First-principles data

formula; space group; theory; mean distance from the Ru site to its 10 nearest neighbours [Å]
CoRuGeSi; #6; DFT-PBE; 2.637